When the ligand transfer F* + AlCl(CH3)2 → Cl* + AlF(CH3)2, which hands Cl to a top In atom (originally bonded to 3 O and 3 F) on surface-fluorinated bixbyite In2O3(111) (F coverage: 3.4 atoms/nm²) (1.78 nm² cell) is calculated with RPBE//r²SCAN+rVV10 (remark: not checked against measurements; the reagent may bind far more strongly at the surface's O), the binding energy of the reactant on the surface before reaction (negative if bound) is -1.17 eV.
When the reaction Co(CO)3(NO) → Co(CO)2(NO)* + CO (neutral ligand's displacement) on hydroxylated (101) surface of α-cristobalite SiO2, 4.9 OH nm⁻², all single silanols (1.63 nm² cell) is calculated with HSE06-D3(BJ)//r²SCAN+rVV10 (remark: not checked against measurements; its electronic state is in doubt), the pre-reaction adsorption energy, negative when bound is -0.51 eV, the E_rxn (separated products vs. separated reactants) is 0.57 eV, the E(adsorbed products) − E(separated reactants), before desorption is 0.40 eV and the desorption energy of the gaseous product is 0.17 eV.
We ran HSE06-D3(BJ)//r²SCAN+rVV10 with a CCSD(T) cluster correction on the reaction N-H* + PO(OMe)3 → N-PO(OMe)2* + MeOH (first ligand exchange) on β-Si3N4(0001) surface with 6.0 NH2/nm² and 6.0 NH/nm² (1.50 nm² cell) (remark: not checked against measurements) and found that its reactant Ead (negative for exothermic adsorption) is -0.68 eV, its energy of reaction ΔEr (reactants and products both separated) is -0.35 eV, its energy of reaction with all products still adsorbed, relative to the isolated reactants is -0.73 eV and its desorption energy of the gas-phase product is 0.38 eV.
We ran r²SCAN+rVV10 on the etch step (*Si)3SiBr + HCl(g) → (*Si)2SiBrCl + *SiH (HCl breaking the Si-Si back bond) on Si(111) with a single bromine atom chemisorbed on each first-layer silicon atom (1.15 nm² cell) (remark: not checked against measurements) and found that its initial-state adsorption energy Ead (negative for binding) is -0.19 eV and its ΔE (separated reactants → product) is 2.01 eV.
We ran rev-vdW-DF2//r²SCAN+rVV10 on the reaction H(g) + NH2* → NH* + H2(g) (abstraction by a radical) at a surface C atom on otherwise H-terminated diamond(001)-(2×1) surface (a neighbouring C bears H, 1.01 nm² cell) (remark: not checked against measurements) and found that its pre-reaction adsorption energy, negative when bound is -0.13 eV, its E_rxn (separated products vs. separated reactants) is -0.43 eV, its E(adsorbed products) − E(separated reactants), before desorption is -0.49 eV and its desorption energy of the gaseous product is 0.06 eV.
We ran RPBE//r²SCAN+rVV10 on the ligand transfer F* + TiCl4 → Cl* + TiFCl3, which hands Cl to the added Zr atom (originally bonded to 6 F; already with 2 Cl in place of as many F) on β-phase ZrF4(100) with a single added ZrF4 unit (1.54 nm² cell) (remark: not checked against measurements) and found that its binding energy of the reactant on the surface before reaction (negative if bound) is 1.05 eV and its energy of the adsorbed products relative to the separated reactants, before desorption is 0.93 eV.
We ran rev-vdW-DF2//r²SCAN+rVV10 on the ligand transfer F* + BCl3 → Cl* + BFCl2, which hands Cl to a top Sn atom (originally bonded to 6 F; already with 1 Cl in place of as many F) on SnF4(001) surface (1.65 nm² cell) (remark: not checked against measurements) and found that its binding energy of the reactant on the surface before reaction (negative if bound) is -0.21 eV, its energy of the adsorbed products relative to the separated reactants, before desorption is 0.16 eV and its net reaction energy including product desorption, relative to the separated reactants, for the lowest-energy surface form found is -0.02 eV.
We ran rev-vdW-DF2//r²SCAN+rVV10 on the ligand transfer F* + Al(CH3)3 → CH3* + AlF(CH3)2, which hands CH3 to a top Hf atom (originally bonded to 6 F) on glassy HfOF2 (1.39 nm² cell) (remark: not checked against measurements; one site of one small amorphous model) and found that its binding energy of the reactant on the surface before reaction (negative if bound) is -1.13 eV, its reaction energy at infinite separation of both reactants and products is 0.24 eV, its energy of the adsorbed products relative to the separated reactants, before desorption is -1.48 eV and its product desorption energy is 1.73 eV.
When the reaction S-H* + Ti(NMe2)4 → S-Ti(NMe2)3* + HNMe2 (first ligand exchange) on mixed SH- and H-terminated Ge(100)-(2×1), one of each on every dimer, SH all on one side of the dimer row (1.28 nm² cell) is calculated with HSE06-D3(BJ)//r²SCAN+rVV10 with a ωB97M-V cluster correction (remark: not checked against measurements), the pre-reaction adsorption energy, negative when bound is -0.83 eV, the E_rxn (separated products vs. separated reactants) is -0.89 eV, the E(adsorbed products) − E(separated reactants), before desorption is -1.42 eV and the desorption energy of the gaseous product is 0.53 eV.
We ran RPBE//r²SCAN+rVV10 on the etch step CHF3(g) → CHF2 (on 1 O) + F (on 1 Ge) (CHF3 breaking its C-F bond) on bare (110)-oriented rutile GeO2 surface (1.07 nm² cell) (remark: not checked against measurements; sensitive to the slab's thickness) and found that its initial-state adsorption energy Ead (negative for binding) is 0.18 eV and its ΔE (separated reactants → product) is -0.54 eV.
We ran rev-vdW-DF2//r²SCAN+rVV10 on the reaction CoCp(CO)2 → Co(C5H5)(CO)* + CO (neutral ligand's displacement) on hydroxylated monoclinic HfO2(-111) surface with terminal and bridging OH densities of 2.3 and 2.3 nm⁻², respectively (1.31 nm² cell) (remark: not checked against measurements) and found that its pre-reaction adsorption energy, negative when bound is -0.77 eV, its E_rxn (separated products vs. separated reactants) is 0.93 eV, its energy change from the separated reactants to the separated products, at the energetically preferred site found is 0.75 eV, its E(adsorbed products) − E(separated reactants), before desorption is 0.36 eV and its desorption energy of the gaseous product is 0.57 eV.
We ran r²SCAN+rVV10 on the reaction H2(g) + Cl* → H* + HCl(g) (exchange with a surface group; the molecule's H atom bonds to the surface group's Cl atom, and the rest of the molecule stays on the surface) at a surface In atom on otherwise clean (110)-oriented InP surface (a neighbouring P bears H, 1.47 nm² cell) (remark: not checked against measurements; that state lies past the path's highest saddle) and found that its pre-reaction adsorption energy, negative when bound is -0.14 eV.